{"compound": "Co3Si", "space_group": "Cmcm", "method": "BEEF-vdW", "density of states N(E) averaged over approximately EF ± 0.2 eV [states/eV per atom]": 0.625, "spin polarisation in the vicinity of the Fermi level [%]": -30.37, "maximum site-projected spin moment [μ_B]": 1.587}
{"compound": "Al3CoRhRu", "space_group": "P3m1", "system": "(11-20)-oriented surface, 6.2 Å film", "method": "r2SCAN+rVV10", "density of states N(E) averaged over approximately EF ± 0.2 eV [states/eV per atom]": 0.591}
{"compound": "Al3Nb2Rh", "space_group": "P63/mmc", "system": "(10-10)-oriented surface, 9.0 Å film", "method": "r2SCAN+SOC", "density of states N(E) averaged over approximately EF ± 0.2 eV [states/eV per atom]": 0.471}
{"compound": "AlAu2", "system": "(110) thin film, about 10 Å thick", "method": "SCAN+rVV10", "density of states N(E) averaged over approximately EF ± 0.2 eV [states/eV per atom]": 0.253}
{"compound": "GaIn2Mg6", "space_group": "P-62m", "method": "HSEsol+SOC", "density of states N(E) averaged over approximately EF ± 0.2 eV [states/eV per atom]": 0.290}
{"compound": "AgBr6K2Ni", "space_group": "R-3", "system": "(10-10)-oriented surface, 6.3 Å film", "method": "mBEEF", "density of states N(E) averaged over approximately EF ± 0.2 eV [states/eV per atom]": 0.321, "spin polarisation in the vicinity of the Fermi level [%]": 30.14, "maximum site-projected spin moment [μ_B]": 1.555}
{"compound": "AuCu2Zn", "space_group": "I4/mmm", "system": "(100)-oriented surface, 5.6 Å film", "method": "PBEsol", "density of states N(E) averaged over approximately EF ± 0.2 eV [states/eV per atom]": 0.314}
{"compound": "Ge2Rh2Tb", "space_group": "I4/mmm", "system": "(100)-oriented surface, 8.2 Å film", "method": "PBEsol", "density of states N(E) averaged over approximately EF ± 0.2 eV [states/eV per atom]": 1.868, "spin polarisation in the vicinity of the Fermi level [%]": -71.13, "maximum site-projected spin moment [μ_B]": 5.825}
{"compound": "C3Hf2Zr", "space_group": "I4/mmm", "system": "(100)-oriented surface, 9.8 Å film", "method": "r²SCAN", "density of states N(E) averaged over approximately EF ± 0.2 eV [states/eV per atom]": 0.255}
{"compound": "As2Ni3Sb2", "space_group": "P21/c", "system": "(010)-oriented surface, 15.9 Å film", "method": "PBEsol", "density of states N(E) averaged over approximately EF ± 0.2 eV [states/eV per atom]": 0.560}
{"compound": "Pd3Te", "space_group": "I-4", "system": "(110)-oriented surface, 14.4 Å film", "method": "r2SCAN-L", "density of states N(E) averaged over approximately EF ± 0.2 eV [states/eV per atom]": 0.441}
{"compound": "EuGa4", "space_group": "I4/mmm", "system": "(100)-oriented surface, 8.6 Å film", "method": "HSE06", "density of states N(E) averaged over approximately EF ± 0.2 eV [states/eV per atom]": 0.334, "spin polarisation in the vicinity of the Fermi level [%]": -13.62, "maximum site-projected spin moment [μ_B]": 6.984}